{"formula": "hexagonal HfNbB4", "sg": "P6/mmm, No. 191", "xc": "r²SCAN", "second-order elastic constant C11 [GPa]": 610, "second-order elastic constant C12 [GPa]": 99.7, "second-order elastic constant C13 [GPa]": 153, "second-order elastic constant C33 [GPa]": 458, "second-order elastic constant C44 [GPa]": 255}